formula, theory, remark, work of separation [J m-2]
(20-21) TB in WC-type MoP, RPBE, not checked against measurements, 2.36
Σ25 (430)/[001] symmetric tilt boundary in a bcc Nb bicrystal, RPBE, not checked against measurements; the work of separation may be too high; may not be converged; may depend on the cell's size, 3.35